DFT results

Crystal & Space group & Case & Functional & Remark & Result \\
\hline
Ag$_{2}$ZrSe$_{3}$ & Cmc2$_{1}$ & - & r²SCAN & doubtful: it includes the strain energy of another functional's geometry & formation energy from the elements -0.7 eV per atom \\
La$_{2}$Co$_{2}$PbGe$_{3}$Si$_{2}$ & Ima2 & - & MACE-MPA-0 (machine-learned potential) & - & bulk modulus B 89 GPa \\
SrCaSCl$_{2}$ & P2/m & - & rVV10 & - & formation energy from the elements -2.5 eV per atom \\
PbGe$_{4}$SiN$_{8}$ & I$\bar{4}$ & - & HSE & - & lattice constant a 6.881 Å; c-axis length 6.962 Å; calculated density 6.427 g cm⁻³; mean NN distance 1.815 Å; d$_{min}$(Ge–first shell) 1.800 Å; distance from Ge to its farthest first-shell neighbor 1.910 Å \\
Ta$_{4}$Nb$_{5}$ & P$\bar{3}$m1 & - & r²SCAN & - & electronic density of states near the Fermi level (within about 0.2 eV) 1.324 states/eV per atom \\
C$_{18}$H$_{4}$Cl$_{4}$As$_{4}$S$_{4}$ & P$\bar{1}$ & ε_[001] = -3%, uniaxial & r2SCAN+D3(BJ) & - & distance from C to its farthest first-shell neighbor 1.398 Å; average strain perpendicular to the loading direction 1.268 % \\
Li$_{3}$NbS$_{3}$Se & R3m & - & r²SCAN & doubtful & direction-averaged hole mass m$_{h}$ (harmonic mean) 2.123 m_0 \\
NiAgCu6 & Pmm2 & -1% biaxial strain in the (010) plane & EAM (force field) & - & energy relative to the unstrained structure 1.742 meV per atom; mean in-plane stress σ$_{∥}$ (positive = tensile) -2.346 GPa \\
ZrSiS$_{4}$ & I4$_{1}$/a & - & r²SCAN & - & formation energy from the elements -1.1 eV per atom \\
ordered In$_{0.5}$Al$_{0.5}$Se & I$\bar{4}$2d & pressurized to 2 GPa & PBEsol0 & - & calculated smallest direct gap 2.683 eV \\
K$_{2}$HgSe$_{2}$ & C2/m & - & r2SCAN+D4 & - & direction-averaged hole mass m$_{h}$ (harmonic mean) 1.042 m_0 \\
Cr$_{5}$PtPdNi$_{3}$ & Amm2 & - & GGA-PBEsol & doubtful & electronic density of states near the Fermi level (within about 0.2 eV) 1.113 states/eV per atom; spin polarisation of the electronic states near the Fermi level 25.29 %; maximum site-projected spin moment 2.236 Bohr magnetons \\
Ca$_{2}$AuO$_{2}$I & R$\bar{3}$m & - & GGA-PBEsol & - & stiffness matrix element C13 32.35 GPa; stiffness matrix element C33 106.2 GPa; stiffness matrix element C44 16.33 GPa; ν$_{VRH}$ 0.325; longitudinal sound velocity v$_{l}$ (polycrystalline) 3.929 km/s; polycrystalline shear wave velocity 2.000 km/s \\
Mn$_{3}$Co$_{4}$Al & Cmmm & +0.75% biaxial strain parallel to (001) & MACE-MPA-0 (machine-learned potential) & - & energy relative to the unstrained structure 1.114 meV per atom; mean in-plane stress σ$_{∥}$ (positive = tensile) 2.025 GPa \\
Pb$_{2}$MgZnSe$_{4}$ & Pm & - & GGA-PBEsol & - & average electron effective mass 0.51 m_0 \\
Ni$_{4}$IrPdGe$_{2}$ & P$\bar{4}$m2 & - & GGA-PBEsol & - & formation energy from the elements -0.2 eV per atom \\